DFT results

Task: estimate the PBEsol result for HfIrCu in Cmcm.
Answer: bulk modulus B_0 201 GPa